Computed values

* In7NbS2 in No. 187: r2SCAN net spin moment 0.00 Bohr magnetons per atom
* FeCs5O3I in No. 38: PBE net spin moment 0.00 Bohr magnetons per atom
* CsHP2O6 in No. 5: r2SCAN net spin moment 0.00 Bohr magnetons per atom
* Al2YLuO6 in No. 31: PBE net spin moment 0.00 Bohr magnetons per atom
* BiInS3 in Pnma: PBE net spin moment 0.00 Bohr magnetons per atom
* HfMoO7Te in No. 146: r2SCAN net spin moment 0.00 Bohr magnetons per atom
* FeSrO4 in No. 88: r2SCAN+U net spin moment 0.00 Bohr magnetons per atom
* Nb6C3Te5 in No. 157: PBE net spin moment 0.00 Bohr magnetons per atom
* CdCaB2O5 in No. 7: r2SCANh net spin moment 0.00 Bohr magnetons per atom
* NaCaSiO4H in No. 4: r2SCAN+rVV10 net spin moment 0.00 Bohr magnetons per atom
* KSb in No. 152: HSEsol net spin moment 0.00 Bohr magnetons per atom
* Y2MnCrO6 in P21/c: r2SCAN+U net spin moment 0.00 Bohr magnetons per atom
* OsMnSi in No. 62: r2SCAN net spin moment 0.00 Bohr magnetons per atom
* NaMnF5 in P21: r2SCAN+U (remark: the magnetic order is undecided) net spin moment 0.43 Bohr magnetons per atom
* HgSr2S3 in No. 12: r2SCAN net spin moment 0.00 Bohr magnetons per atom
* AsO2Cl3 in No. 15: r2SCAN+D4 net spin moment 0.00 Bohr magnetons per atom
* LaRe4Si2 in Cmmm: r2SCAN net spin moment 0.00 Bohr magnetons per atom
* TlCe3C in No. 221: r2SCAN net spin moment 0.52 Bohr magnetons per atom
* VK4P2I2 in No. 84: r2SCAN (remark: the magnetic order is undecided) net spin moment 0.11 Bohr magnetons per atom
* Mg9La2Sb8 in No. 5: r2SCAN+rVV10 net spin moment 0.00 Bohr magnetons per atom
* Rb2AgSbTe4 in Fddd: r2SCAN+rVV10 net spin moment 0.00 Bohr magnetons per atom
* NaMnC2O6 in No. 2: r2SCAN+U net spin moment 0.00 Bohr magnetons per atom
* YNi3As2 in C2/m: r2SCAN net spin moment 0.00 Bohr magnetons per atom
* U8P3S4 in R-3m: r2SCAN (remark: the magnetic order is undecided) net spin moment 1.55 Bohr magnetons per atom
* Mn3Ni2Li3O8 in No. 12: r2SCAN+rVV10 net spin moment 0.00 Bohr magnetons per atom
* CuHfSi in No. 62: r2SCAN net spin moment 0.00 Bohr magnetons per atom
* orthorhombic perovskite MnLaO3: r2SCAN+U net spin moment 0.80 Bohr magnetons per atom
* V2LiBr2Cl4 in No. 34: r2SCAN net spin moment 0.56 Bohr magnetons per atom
* Sr2ZnWO6 in C2/m: HSEsol net spin moment 0.00 Bohr magnetons per atom
* Pt8V in No. 139: PBE net spin moment 0.00 Bohr magnetons per atom
* KY2NbO6 in Pnnm: r2SCAN net spin moment 0.00 Bohr magnetons per atom
* gamma′-AlNi3 in No. 221: PBE net spin moment 0.18 Bohr magnetons per atom; vs expt.: saturation moment per atom = 0.0563 μB (magnetization measurement)